Calculations on crystalline Si3Ge (P-4m2) with 7.5×10²⁰ cm⁻³ of Be impurities at 2.08% Si-site occupancy (ordered alloy, charge-neutral dopants repeated periodically, Si_2Ge_2-coordinated site, cell at the pristine-host r2SCAN lattice, site symmetry mm2 (C2v), spin-orbit omitted) with TASK on r2SCAN geometries (remark: not checked against measurements; another form is close in energy, and other methods may prefer it) yield an energy of the conduction valley at 0.33 of the way from Γ to Z relative to the band edge in the undoped host of 0.254 eV and a change on doping in the energy of the conduction valley at 0.33 of the way from Γ to Z relative to the band edge of 0.003 eV. With TASK on r2SCAN geometries, we obtain for crystalline Si3Ge (P-4m2) with 1.9×10²⁰ cm⁻³ of C impurities at 1.56% Ge-site occupancy (ordered-alloy model without spin-orbit coupling, periodic arrangement of neutral dopant atoms, undoped bulk r2SCAN cell dimensions) (remark: not checked against measurements) an energy of the conduction valley at 0.33 of the way from Γ to Z relative to the band edge in the undoped host of 0.254 eV and a change on doping in the energy of the conduction valley at 0.33 of the way from Γ to Z relative to the band edge of -0.009 eV.